Computed values

Ag2AuIn [F222]
functional: PET-OMat-S (machine-learned potential)
excess enthalpy over a mechanical mixture of I4/mmm Au3In and I4/mmm Ag3In: -31.20 meV atom⁻¹